{"formula": "AuPbBi", "sg": "F-43m", "xc": "PBEsol+SOC", "remark": "without LO-TO splitting", "highest Γ-point phonon frequency [cm⁻¹]": 83}
{"formula": "InGa2NSb2", "sg": "Cm", "xc": "PBEsol", "remark": "without LO-TO splitting", "highest Γ-point phonon frequency [cm⁻¹]": 550}
{"formula": "LiScNiSi", "sg": "F-43m", "case": "(001)-plane biaxial strain: -1.2%", "xc": "HSE06", "remark": "without LO-TO splitting", "highest Γ-point phonon frequency [cm⁻¹]": 468}
{"formula": "D022 VNi3", "sg": "I4/mmm", "case": "shear strain of +1.12% between the [100] and [001] directions", "xc": "MEAM (force field)", "remark": "without LO-TO splitting", "highest Γ-point phonon frequency [cm⁻¹]": 426}
{"formula": "TaW2Mo", "sg": "C2/m", "xc": "HSE06", "remark": "without LO-TO splitting", "highest Γ-point phonon frequency [cm⁻¹]": 252}
{"formula": "SrCd2Bi2", "sg": "P-3m1", "xc": "r²SCAN", "remark": "without LO-TO splitting", "highest Γ-point phonon frequency [cm⁻¹]": 120}
{"formula": "CsBrCl2", "sg": "R-3m", "xc": "HSE06", "remark": "without LO-TO splitting", "highest Γ-point phonon frequency [cm⁻¹]": 279}
{"formula": "NiPtAl2", "sg": "P4/mmm", "xc": "HSE06", "remark": "without LO-TO splitting", "highest Γ-point phonon frequency [cm⁻¹]": 340}